Q: What does DFT-r2SCAN give for Pm<sub>2</sub>LaRb<sub>3</sub>O<sub>6</sub> [C2/m]?
A: The electron density-of-states effective mass is 1.4 m_0, the conduction band effective density of states N<sub>c</sub> at room temperature is 4e+19 cm^-3, the splitting between the lowest and second-lowest conduction bands is 0.68 eV, the hole effective mass is 4.2 m_0, the hole density-of-states effective mass is 7.7 m_0 and the N<sub>V</sub> (300 K) is 5.4e+20 cm^-3.

Task: estimate the DFT-r2SCAN result for CaB<sub>2</sub>S<sub>4</sub> [R-3].
Answer: electron density-of-states effective mass 4.0 m_0, conduction band effective density of states N<sub>c</sub> at room temperature 2e+20 cm^-3, splitting between the lowest and second-lowest conduction bands 0.00 eV, hole effective mass 2.9 m_0, hole density-of-states effective mass 6.8 m_0 and N<sub>V</sub> (300 K) 4.4e+20 cm^-3

Q: What does DFT-r2SCAN give for Ba2ScHO3 [I4mm]?
A: The electron density-of-states effective mass is 0.69 m_0, the conduction band effective density of states N<sub>c</sub> at room temperature is 1.4e+19 cm^-3, the splitting between the lowest and second-lowest conduction bands is 0.35 eV, the hole effective mass is 2.7 m_0, the hole density-of-states effective mass is 9.9 m_0 and the N<sub>V</sub> (300 K) is 7.8e+20 cm^-3.

Q: What does r2SCAN+rVV10 give for LuCs<sub>2</sub>P<sub>2</sub>S<sub>7</sub> [C2]?
A: The electron density-of-states effective mass is 2.0 m_0, the conduction band effective density of states N<sub>c</sub> at room temperature is 7e+19 cm^-3, the splitting between the lowest and second-lowest conduction bands is 0.10 eV, the hole effective mass is 1.5 m_0, the hole density-of-states effective mass is 2.3 m_0 and the N<sub>V</sub> (300 K) is 8.7e+19 cm^-3.

Q: What does DFT-r2SCAN give for PbTlRbF<sub>4</sub> [I4mm]?
A: The electron density-of-states effective mass is 2.5 m_0, the conduction band effective density of states N<sub>c</sub> at room temperature is 9.7e+19 cm^-3, the splitting between the lowest and second-lowest conduction bands is 0.41 eV, the hole effective mass is 2.8 m_0, the hole density-of-states effective mass is 6.8 m_0 and the N<sub>V</sub> (300 K) is 4.5e+20 cm^-3.

Q: What does DFT-r2SCAN give for KSrYB<sub>2</sub>O<sub>6</sub> [P2<sub>1</sub>/m]?
A: The electron density-of-states effective mass is 0.54 m_0, the conduction band effective density of states N<sub>c</sub> at room temperature is 1e+19 cm^-3, the splitting between the lowest and second-lowest conduction bands is 0.88 eV, the hole effective mass is 1.8 m_0, the hole density-of-states effective mass is 2.1 m_0 and the N<sub>V</sub> (300 K) is 7.6e+19 cm^-3.

Q: What does DFT-r2SCAN give for LiAg3HfS4 [P-43m]?
A: The electron density-of-states effective mass is 0.35 m_0, the conduction band effective density of states N<sub>c</sub> at room temperature is 5.1e+18 cm^-3, the splitting between the lowest and second-lowest conduction bands is 1.01 eV, the hole effective mass is 0.87 m_0, the hole density-of-states effective mass is 2.0 m_0 and the N<sub>V</sub> (300 K) is 7.3e+19 cm^-3.

Q: What does DFT-r2SCAN give for Ba<sub>2</sub>UO<sub>10</sub>P<sub>2</sub> [C2/m]?
A: The electron density-of-states effective mass is 44 m_0, the conduction band effective density of states N<sub>c</sub> at room temperature is 7.3e+21 cm^-3, the splitting between the lowest and second-lowest conduction bands is 0.18 eV, the hole effective mass is 5.6 m_0, the hole density-of-states effective mass is 7.6 m_0 and the N<sub>V</sub> (300 K) is 5.3e+20 cm^-3.

Q: What does DFT-r2SCAN give for Ag<sub>8</sub>SF<sub>6</sub> [R-3]?
A: The electron density-of-states effective mass is 0.38 m_0, the conduction band effective density of states N<sub>c</sub> at room temperature is 5.8e+18 cm^-3, the splitting between the lowest and second-lowest conduction bands is 2.56 eV, the hole effective mass is 1.6 m_0, the hole density-of-states effective mass is 3.3 m_0 and the N<sub>V</sub> (300 K) is 1.5e+20 cm^-3.

Task: estimate the DFT-r2SCAN result for Na2Ba2UO2S4 [P-1].
Answer: electron density-of-states effective mass 22 m_0, conduction band effective density of states N<sub>c</sub> at room temperature 2.5e+21 cm^-3, splitting between the lowest and second-lowest conduction bands 0.21 eV, hole effective mass 3.1 m_0, hole density-of-states effective mass 3.5 m_0 and N<sub>V</sub> (300 K) 1.7e+20 cm^-3

Q: What does r2SCAN+U give for MnCaLiF<sub>6</sub> [C2/c]?
A: The electron density-of-states effective mass is 13 m_0, the conduction band effective density of states N<sub>c</sub> at room temperature is 1.2e+21 cm^-3, the energy distance to the next-lowest conduction band with the same spin orientation is 0.00 eV, the E<sub>CBM</sub>(opposite spin) − E<sub>CBM</sub> is 2.17 eV, the hole effective mass is 15 m_0 and the hole density-of-states effective mass is 6.9 m_0.

Task: estimate the DFT-r2SCAN result for Nb<sub>4</sub>TiBa<sub>3</sub>O<sub>15</sub> [Pc].
Answer: electron density-of-states effective mass 3.0 m_0, conduction band effective density of states N<sub>c</sub> at room temperature 1.3e+20 cm^-3, splitting between the lowest and second-lowest conduction bands 0.00 eV, hole effective mass 3.5 m_0, hole density-of-states effective mass 6.7 m_0 and N<sub>V</sub> (300 K) 4.3e+20 cm^-3

Q: What does DFT-r2SCAN give for CaAl2C2 [P-3m1]?
A: The electron density-of-states effective mass is 1.3 m_0, the conduction band effective density of states N<sub>c</sub> at room temperature is 3.8e+19 cm^-3, the splitting between the lowest and second-lowest conduction bands is 2.66 eV, the hole effective mass is 0.80 m_0, the hole density-of-states effective mass is 1.7 m_0 and the N<sub>V</sub> (300 K) is 5.6e+19 cm^-3.

Q: What does r2SCAN+U+rVV10 give for In<sub>2</sub>Mn<sub>3</sub>Cl<sub>8</sub> [C2/m]?
A: The electron density-of-states effective mass is 7.2 m_0, the conduction band effective density of states N<sub>c</sub> at room temperature is 4.8e+20 cm^-3, the energy distance to the next-lowest conduction band with the same spin orientation is 0.00 eV, the hole effective mass is 2.7 m_0, the hole density-of-states effective mass is 3.7 m_0 and the N<sub>V</sub> (300 K) is 1.8e+20 cm^-3.

Q: What does r2SCAN+U give for V<sub>2</sub>BaO<sub>5</sub> [Pmmn]?
A: The electron density-of-states effective mass is 7.8 m_0, the conduction band effective density of states N<sub>c</sub> at room temperature is 5.5e+20 cm^-3, the energy distance to the next-lowest conduction band with the same spin orientation is 0.00 eV, the hole effective mass is 8.8 m_0, the hole density-of-states effective mass is 14 m_0 and the N<sub>V</sub> (300 K) is 1.4e+21 cm^-3.

Q: What does r2SCAN+rVV10 give for C<sub>9</sub>H<sub>14</sub>N<sub>4</sub>O [P-1]?
A: The electron density-of-states effective mass is 10 m_0, the conduction band effective density of states N<sub>c</sub> at room temperature is 7.9e+20 cm^-3, the splitting between the lowest and second-lowest conduction bands is 0.00 eV, the hole effective mass is 14 m_0, the hole density-of-states effective mass is 13 m_0 and the N<sub>V</sub> (300 K) is 1.1e+21 cm^-3.